Calculated properties

[rev-vdW-DF2] loss of one H atom from adsorbed CH3OH to the Mo(321) surface, leaving CH3O* and H*, at a bromine precoverage of 6.3 atoms per nm², surface cell area 1.11 nm² (remark: this method missed its lab check on clean surfaces' barriers): activation energy (Ea) relative to the adsorbed reactant state = 0.31 eV, ETS − E(separately adsorbed products) = 1.68 eV, coverage-induced shift of the transition-state energy from its clean-surface value, both relative to the gas phase = 0.28 eV
[RPBE//rev-vdW-DF2] CHCHCHCHCHC* → CHCCHCHCHC* + H* on Pt(111): activation energy (Ea) relative to the adsorbed reactant state = 0.62 eV